Simulation summary

Compound; Space group; Case; Theory; Remark; Result
CoSi; P213; S on Si's site; PBEsol + defect scattering theory; "not checked against measurements; only the initial slope, as a whole at.% may add far less; may not be converged with the cell's size"; residual resistivity in the dilute limit 211 μΩ cm per at.%
RuAl; Pm-3m; Pd on Al's site; RPBE + defect scattering theory; not checked against measurements; residual resistivity in the dilute limit 7.43 μΩ cm per at.%
CoSi₂; #225; off-center substitutional Nb at the Co site; r2SCAN + defect scattering theory; not checked against measurements; residual resistivity in the dilute limit 19.3 μΩ cm per at.%
W₅Si₃; #140; off-center substitutional O at the Si site, Si (4a) site; r2SCAN + defect scattering theory; "not checked against measurements; spin-orbit coupling would change it"; "residual resistivity in the dilute limit (averaged over directions) 41.5 μΩ cm per at.%; residual resistivity in the dilute limit (along a) 37.6 μΩ cm per at.%; residual resistivity in the dilute limit (along c) 49.4 μΩ cm per at.%"
Al; #225; W_Al center; RPBE + defect scattering theory; -; residual resistivity in the dilute limit 7.36 μΩ cm per at.%
Nb; #229; Fe_Nb center; RPBE + defect scattering theory; it's magnetic in only some functionals; residual resistivity in the dilute limit 1.92 μΩ cm per at.%
IrAl; #221; Alᵢ center; RPBE + defect scattering theory; "not checked against measurements; a host atom left its site as it relaxed; spin-orbit coupling would change it; another form may be the real one"; residual resistivity in the dilute limit 27.0 μΩ cm per at.%
Ru₂Al₃; #139; Ru_Al center, crystallographic Al site with multiplicity 4 and Wyckoff letter e; RPBE + defect scattering theory; "not checked against measurements; it's magnetic in only some functionals"; residual resistivity in the dilute limit (averaged over directions) 79.3 μΩ cm per at.%
TiSi; #62; Hᵢ center; LAK + defect scattering theory; "not checked against measurements; only the initial slope, as a whole at.% may add far less; may not be converged with the cell's size"; residual resistivity in the dilute limit (averaged over directions) 5.14 μΩ cm per at.%
Pd₂Al₃; #164; Pd_Al center, Al (1a) site; RPBE + defect scattering theory; not checked against measurements; residual resistivity in the dilute limit (averaged over directions) 11.6 μΩ cm per at.%
RuSi; #221; Ge_Si center; r2SCAN + defect scattering theory; not checked against measurements; residual resistivity in the dilute limit 0.197 μΩ cm per at.%
Ni₂Al₃; #164; off-center substitutional N at the Ni site; r2SCAN + defect scattering theory; not checked against measurements; "residual resistivity in the dilute limit (averaged over directions) 25.6 μΩ cm per at.%; residual resistivity in the dilute limit (along a) 22.7 μΩ cm per at.%; residual resistivity in the dilute limit (along c) 31.4 μΩ cm per at.%"